Calculated properties

Crystal & Space group & Case & Functional & Remark & Result \\
\hline
ScCu3Se3 & R-3 & +3% biaxial strain parallel to (0001), zero out-of-plane strain & PET-OMAD-S (machine-learned potential) & - & energy relative to the unstrained cell 16.08 meV/atom; mean in-plane stress, positive in tension 4.476 GPa \\
NbW3Se6Te2 & Pm & +1.6% uniaxial strain along [010] & optB88-vdW & - & energy relative to the unstrained cell 2.508 meV/atom; uniaxial stress, positive in tension 2.131 GPa \\
α2-Ti3Ga & - & [11-20], [0001] shear strain component = +1.5% & PET-OMat-S (machine-learned potential) & - & energy relative to the unstrained cell 0.633 meV/atom; shear stress 0.872 GPa \\
Rb4HCl3 & P4/mmm & -1.5% biaxial strain in the (100) plane & PET-MAD-S 1.6 (machine-learned potential) & - & energy relative to the unstrained cell 1.501 meV/atom; mean in-plane stress, positive in tension -0.466 GPa \\
InGaAl2O6 & Cm & +4.5% isotropic strain within the (100) plane & MACE-MPA-0 (machine-learned potential) & - & energy relative to the unstrained cell 33.42 meV/atom; mean in-plane stress, positive in tension 10.02 GPa \\
Ruddlesden-Popper Sr3Mo2O7 & I4/mmm & +2% biaxial strain in the (001) plane & DFT (PBE) & doubtful & energy relative to the unstrained cell 8.428 meV/atom \\
HfO2 & C2/m & -1.6% biaxial strain in the (100) plane & PET-OMAD-S (machine-learned potential) & - & energy relative to the unstrained cell 6.185 meV/atom; mean in-plane stress, positive in tension -4.373 GPa \\
ScInAl2N4 & I-4 & +2% isotropic strain within the (001) plane & MACE-MPA-0 (machine-learned potential) & - & energy relative to the unstrained cell 4.252 meV/atom; mean in-plane stress, positive in tension 2.568 GPa \\
ordered WS1.5Se0.5 & P-3m1 & -1.2% isotropic strain within the (0001) plane & PBE+D3(BJ) & - & energy relative to the unstrained cell 4.715 meV/atom; mean in-plane stress, positive in tension -3.572 GPa \\
HfSi2O6 & C222 & [001], [100] shear strain component = +1.5% & DFT (PBE) & - & energy relative to the unstrained cell 0.236 meV/atom; shear stress 0.291 GPa \\
1T-TiS2 & - & -1% isotropic strain within the (0001) plane & r2SCAN+rVV10 & - & energy relative to the unstrained cell 2.652 meV/atom; mean in-plane stress, positive in tension -1.965 GPa \\
Fe3Co2Pd2 & R3m & uniaxial strain ∥ [0001]: -2.4% & SevenNet-0 (machine-learned potential) & - & energy relative to the unstrained cell 6.652 meV/atom; uniaxial stress, positive in tension -6.510 GPa \\